formula	case	functional	remark	energy relative to the wurtzite phase [meV per formula unit]
AlN in the NaCl (B1) structure containing 8.33% indium on the metal sites	fully relaxed, single Al44In4N48 SQS	r2SCAN meta-GGA	the same calculation in r2SCAN+rVV10 missed its lab check	439.7
planar-constrained hexagonal h-Al0.67Sc0.33N with 8.33% of the cations replaced by Mg and 8.33% by Ti	fully relaxed, single Al24Sc16Ti4Mg4N48 SQS	DFT (PBEsol)	not checked against measurements	-8.1
layered hexagonal (held flat) GaN with La on 25% of the cation sites	stress-free, one quasi-random Ga36La12N48 cell	DFT (PBEsol)	not checked against measurements	347.7
zinc blende GaN with Sc on 16.7% of the cation sites	stress-free, one quasi-random Ga40Sc8N48 cell	DFT-LDA	not checked against measurements	17.5